Formula	Space group	Case	Theory	Remark	Result	measured
Cu2Mn2AsSb	P4mm	neutral vacancy on the Mn sublattice (V_{Mn}) (next to 1 As, 4 Cu and 4 Sb), 24-atom cell, from the pure elements	DFT (PBEsol)	not the ground state	defect formation energy -0.86 eV	-
β-germanium nitride	P6_3/m	(0001) slab, 7.8 Å film	PBE+D3	-	ionization potential 5.93 eV	-
NbAlMo	P3m1	(11-20) surface, 4.5 Å film	DFT (PBEsol)	-	density of states within about 0.2 eV of the Fermi level 1.097 states/eV per atom	-
AlGa2As3	Cmc2_1	(010) slab, 10.4 Å film	HSE06@PBE	-	calculated smallest direct gap 2.011 eV	-
LiPdAgIn	F-43m	-	DFT (PBE)	-	density of states within about 0.2 eV of the Fermi level 0.326 states/eV per atom; mean Fermi velocity 10.65 10⁵ m/s	-
Ga3PAsSb	P3m1	-	MACE-MPA-0 (machine-learned potential)	-	shear modulus (Hill average) 30.26 GPa; Young's modulus (Hill average) 77.49 GPa; elastic constant C11 102.6 GPa; elastic constant C12 38.19 GPa; elastic constant C13 32.27 GPa; elastic constant C33 119.1 GPa	-
alpha-Sn	Fd-3m	P substituting for Sn, 1 in 32	LAK	-	density of states within about 0.4 eV of the Fermi level 0.115 states/eV per atom	-
Mo3Co3Ge2Si2	Pm	-	WC	-	density of states within about 0.4 eV of the Fermi level 0.899 states/eV per atom	-
Li9Al4	P-1	(100) slab, 13.0 Å film	PBE+D3(BJ)	doubtful: it includes the strain energy of another functional's geometry	surface energy 1.22 J/m²	-
hexagonal lanthanum oxide	P-3m1	-	LDA (VWN)	-	calculated band gap 3.73 eV	band gap = 5.5 eV
titanium monosilicide (TiSi)	Cmmm	-	DFT-LDA	doubtful: it includes the strain energy of another functional's geometry	energy of formation -0.64 eV per atom	TiSi (Pnma): formation enthalpy = -39.2 kcal/mol (298 K)
HZO (HfZrO4)	Pmmn	-	MACE-MPA-0+D3(BJ) (machine-learned potential)	-	energy of formation -3.66 eV per atom	-